First-principles data

Formula	Symmetry	Case	Method	Remark	Result
substitutional As on the Ga site near the interface of Al₂O₃ on In₀.₅Ga₀.₅As(110)	-	IF 2, lower (110) In₀.₅Ga₀.₅As face against Al₂O₃, depth 0.9 Å in In₀.₅Ga₀.₅As, NN: 3 As, 1 O	DFT-HSE06	one site in one model	total spin magnetization in charge state -1 1 μ_B; distance from the As atom to its nearest bonded neighbour, As, charge state -1 2.452 Å; IAO atomic charge of As for the defect in charge state -1 0.03 e; maximum on-site spin moment from Hirshfeld partitioning, on As, charge state -1 0.38 μ_B
gaseous Sn(C16H36N3O)2 (C16H36N3O has SMILES CC(C)(C)NCC([O-])(CNC(C)(C)C)CNC(C)(C)C)	-	from the crystal with space group P21/c, 4 formula units per primitive cell	rev-vdW-DF2	-	dipole moment 0.83 D; mean r(Sn–O) 2.111 Å; mean r(Sn–N) 2.504 Å
tetragonal P42/nmc HfO₂ with C occupying 3.12% of anion sites and compensating V_O on 3.12% of O sites	-	Hf₃₂C₂O₆₀ supercell, cell shape and volume relaxed to zero stress	DFT-PBEsol	the same calculation in r2SCAN+rVV10 missed its lab check; the tetragonal cell is distorted, and is tetragonal only on average	εr^S (static, mean) 44.2; lowest eigenvalue of the clamped static dielectric tensor 23.2; intermediate principal static dielectric constant at constant strain 45.7; maximum principal value of the clamped static dielectric tensor (constant strain) 63.6
corundum-type gallium oxide	-	P_{O}, q = +5, P displaced from the lattice site on relaxation, similar to a vacancy–interstitial complex	DFT-HSE06	-	P–O distance for the 2 nearest O atoms among the neighbors of P and of its initial site 1.53 Å; spring constant for stretching between phosphorus and each of the 2 closest oxygen atoms adjacent to it or to its initial position 37.1 eV/Å²; P–Ga distance for the 2 nearest Ga atoms among the neighbors of P and of its initial site 2.98 Å; spring constant for stretching between phosphorus and each of the 2 closest gallium atoms adjacent to it or to its initial position 2.7 eV/Å²; interatomic distance between P and the 3rd through 4th nearest of the gallium atoms neighboring it or its unrelaxed position 3.06 Å; longitudinal spring constant between phosphorus and its 3rd through 4th nearest gallium atoms among the neighbors of its relaxed and initial positions 1.7 eV/Å²
zinc blende indium phosphide	F-43m, #216	(O_{P}–Si_{In}) defect complex, lowest-energy configuration for each charge state	DFT-HSE06	-	Fermi level above EV at which the stable charge state changes between +2 and 0, for a hydrostatic volume change of -1.5% 0.690 eV; Fermi level above EV at which the stable charge state changes between +2 and 0, for a hydrostatic volume change of +1.5% 0.834 eV; ε(+2/0) − E_VBM at -2% (001) biaxial strain, lowest-energy orientation 0.517 eV; ε(+2/0) − E_VBM at +2% (001) biaxial strain, lowest-energy orientation 0.693 eV; defect level E(+2/0) − Ev in the most stable orientation, uniaxially stressed along [110] to -1% strain 0.677 eV; defect level E(+2/0) − Ev in the most stable orientation, uniaxially stressed along [110] to +1% strain 0.737 eV
(101) surface of α-cristobalite SiO₂ with 4.9 Q³ silanols/nm²	-	band of the bend of OH bonded to Si (mixed with the Si-O stretch of OH bonded to Si; motion of the slab's own bonds; 4 modes per cell) at the reacting site after the step O-SiMe3* + SiCl4 → O-SiCl3* + SiMe3Cl (earlier: SiMe3(NMe2) binds at O-H and loses NMe2 as HNMe2), 1.6 nm² per periodic cell	DFT-PBEsol	not checked against measurements; the product may have lower forms; rough, from few k-points	absolute IR intensity A per cell (E ∥ surface, both directions summed) 590 km/mol
bare RuAl(110)	-	ordered monolayer of the carboxylic acid C12H24O3 (R-COOH → RCOO* + ½ H2, R = 11-hydroxyundecyl)	r²SCAN+rVV10 on rev-vdW-DF2 geometries	not checked against measurements; r2SCAN+rVV10's magnetism here may be an artefact; a small difference, which magnifies errors	energy change per molecule added on taking the packing density from 3.19 to 3.99 per nm² (negative if energy is released) -2.5 eV; energy change per molecule added on taking the packing density from 3.99 to 5.32 per nm² (negative if energy is released) -3.1 eV
OH-terminated amorphous InGaZnO₄ (6.9 OH nm⁻²)	-	reaction O-H* + O-TaCl4* → (O)2TaCl3* + HCl (later ligand exchange; following O-H* + TaCl5 → O-TaCl4* + HCl; the grafted Ta is bonded to one O and one OH of the surface), A_cell = 1.16 nm²	r²SCAN+rVV10	one patch of a glass that a learned potential made	vacuum-aligned highest occupied eigenvalue of the slab in the final state without any gas-phase product -6.61 eV; vacuum-aligned lowest empty level of the slab after reaction and purge of any gaseous product -4.80 eV; Δμ⊥ per cell after the step vs. the surface before it (positive outward, any gas product removed) -0.05 e Å
amorphous 3:1:1 indium-gallium-zinc oxide	-	O atom (bonded to 2 In and 1 Ga at 1.84 to 2.18 Å), pristine structure from quench run 6	HSE06 on r²SCAN geometries	such values missed their lab check; a learned potential made the glass	C_Q(¹⁷O) 3.97 MHz
argutite (germanium dioxide)	-	Cd_{Ge}, net magnetization 2 μB (q = 0), 1 μB (q = -1)	HISS	such values missed their lab check	vertical emission energy for radiative electron capture at charge state 0 3.17 eV; vertical electron photoionization energy of the defect in charge state -1 4.71 eV; Eem for hole capture at q = -1 (vertical, if radiative) 0.32 eV; vertical photoionization energy for hole emission from charge state 0 1.87 eV
bilayer of GaSe-type Ga2SeTe (Se-Ga-Ga-Te from the bottom) on ZrSe2 in AbC BaaB stacking	-	anion positions in capital letters, lowest plane first, strained to remove the lattice mismatch	r²SCAN+rVV10	not checked against measurements	energy of the valence band top at the Gamma point measured from the vacuum level above -5.114 eV; VBM weight on layer 1 from the bottom 0.00 %; VBM weight on layer 2 from the bottom 100 %; energy of the conduction band bottom at M with the top-side vacuum level set to zero -4.809 eV; layer 1 character of the conduction-band minimum (bottom layer = 1) 99 %; layer 2 character of the conduction-band minimum (bottom layer = 1) 1 %
amorphous ternary oxide containing indium and zinc in a mole ratio of 2 to 1	-	Zn atom (bonded to 4 O; 2.34 Å from the defect) at an O vacancy with one H 3.7 Å away (charge -1; as H on metal; the missing O was bonded to 1 In and 2 Zn; the metals nearest to the vacant site are Zn at 1.7 Å, In at 1.8 Å, Zn at 1.8 Å, Zn at 3.0 Å and In at 3.4 Å)	LAK on r²SCAN geometries	such values missed their lab check; a learned potential made the glass; it may ionize in a larger cell; metals trap two of the electrons, and in HSE06 such forms are almost never as stable as charge +1	⁶⁷Zn quadrupole coupling constant (C_Q) -29.0 MHz
the reaction SiH3N(CH3)2* → N(CH3)2* + SiH3* on Si-terminated CoSi2(111) precovered with 3.4 acac per nm²	-	1.49 nm² cell, acac: acetylacetonate	harmonic transition-state theory on rev-vdW-DF2	this method missed its lab check on clean surfaces' barriers; the layer has a lower arrangement that the search missed; the surface itself rearranges; counts from the reactant's rearranged layer; the top may be too high, as its layer is in a higher form than the reactant's; may be too fast, as any rise to the separated fragments isn't counted	log₁₀ of the reaction probability per gas-surface collision at 300 °C, without blocking by the layer -19.0
initially bare GaN(10-10), after replacing 2 N by 3 O at 2.0 places per nm²	-	reaction 2 N(surface) + 3 H2O(g) → 3 O(surface) + 2 NH3(g), 0.99 nm² cell	HSE06//r²SCAN+rVV10	not checked against measurements	mean reaction energy between zero coverage and this coverage -2.91 eV; interval-averaged reaction energy (coverage from 1.0/nm² to the current coverage) -3.03 eV
cubic zinc telluride	-	(Vac_{Te}–Vac_{Te}) defect complex, lowest-energy configuration for each charge state	DFT-r2SCAN	not checked against measurements	algebraically smallest eigenvalue of Pij, the elastic dipole tensor, in the 0 charge state (positive if the crystal expands) -11.5 eV; P2 (q = 0), elastic dipole tensor eigenvalue with P1 ≤ P2 ≤ P3 (positive for expansion) -7.6 eV; P1 in the 0 charge state (elastic dipole principal values ordered P1 ≥ P2 ≥ P3, positive for dilatation of the crystal) -3.7 eV
the aqueous oxidation of the Si-Si bond of SiF3-SiH2BH3⁻ (a cluster model of boron-doped silicon) by HO2⁻	-	3 further explicit waters, etchant at 1 mol/L, multistep oxidation	ωB97M-V/SMD//B3LYP-D4	this method missed its lab check; the change with temperature is unreliable; continuum solvation is poor at so high a charge	ΔG‡(80 °C, largest rise from reactants or any earlier minimum) 40.3 kJ mol⁻¹; log10 of the Eyring rate constant per bond (s⁻¹) at 80 °C and 1 M etchant 6.9
periclase (magnesium oxide)	-	B_{Mg}, net magnetization 0 μB (q = +1), 1 μB (q = 0)	DD-r²SCAN	-	ε(+/0) − Ev 6.76 eV; Ec − ε(+/0) 1.86 eV
TiSi₂O₆ in the amorphous state	-	one CH4 molecule	r²SCAN+rVV10	not checked against measurements; a learned potential made the glass; in some cells a lower path may be missing, or counted from a lower form of the glass	activation energy for diffusion, from the most stable site to the top of the easiest path through the glass (median of 5 cells) 1.90 eV; zero-point-corrected migration barrier (maximum along the most favorable pathway through the glass, referenced to the deepest site, median of 5 simulation cells) 2.01 eV
B on Si's site with added H near the interface of nitrided SiO2 on 4H-SiC(11-20)	-	4H-SiC side, 1.9 Å from interface no. 1	DFT-HSE06	one site in one model	total spin magnetization in charge state -1 1 μ_B; maximum on-site spin moment from Hirshfeld partitioning, on B, charge state -1 0.25 μ_B
clean wurtzite ZnO(10-10)	-	ordered monolayer of the thiol C6H5F9S (R-SH → RS* + H*, R = 1H,1H,2H,2H-perfluorohexyl, H* on a surface anion), packing density 1.99 molecules/nm², 1 per supercell	rev-vdW-DF2	this kind of calculation missed its lab check; such changes were mostly too negative	Φ_coated − Φ_uncoated (step in E_vac at zero band bending) -0.12 eV
SiH₃N(CH₃)₂* dissociating into SiH₂N(CH₃)₂* and H* on Ni/Si-terminated NiSi (111) precovered with 1.9 1-dimethylamino-2-propoxide per square nanometre	-	1.54 nm² cell, dmap: 1-dimethylamino-2-propoxide	RPBE//rev-vdW-DF2	the layer has a lower arrangement that the search missed; it binds differently on the clean surface; the clean surface's cell may differ in width; the clean surface's value is doubtful	change in transition-state energy from the clean surface, with both energies relative to the gas 0.15 eV
the reaction CHCHCCHO* → CHCHCCO* + H* on Rh(100)	-	-	RPBE//rev-vdW-DF2	-	forward activation barrier from the adsorbed reactant 0.54 eV
beta-ZrF₄ (100)	-	ligand transfer F* + Al(CH3)2(OCH3) → OCH3* + AlF(CH3)2, which hands OCH3 to a top Zr atom (originally bonded to 6 F), 1.54 nm² slab cell	r²SCAN+rVV10	-	qTS(Zr) of the reacting atom (Bader) 2.84 e; qTS(F) of the reacting atom (Bader) -0.83 e; qTS(Al) of the reacting atom (Bader) 2.46 e; qTS(O) of the reacting atom (Bader) -1.22 e
amorphous HfO₂ with 6.7 F atoms/nm²	-	F atom (bonded to Xe) of intact adsorbed XeF2, 0.84 nm⁻² coverage	r²SCAN ΔSCF on r²SCAN+rVV10 geometries	not checked against measurements; one small patch, and a learned potential made the glass; the surface is metastable, as it has a lower form; at best metastable, as a reacted form is lower; less sure, as electrons probably drifted into a level that the hole pulls down	F 1s XPS chemical shift referenced to the F atom bonded to Xe in the free XeF₂ molecule -0.47 eV; final-state relaxation contribution to the F 1s chemical shift from fluorine bonded to xenon in the free XeF₂ molecule -2.24 eV